Calculated properties

Formula  Space group  Method  Remark  E_mix (ref. Pb2SiGe3 and Pb2SiC3, both P3m1) [meV/atom]
Pb2SiGeC2  P3m1  r2SCAN+rVV10  doubtful: it includes the strain energy of another functional's geometry  -79.50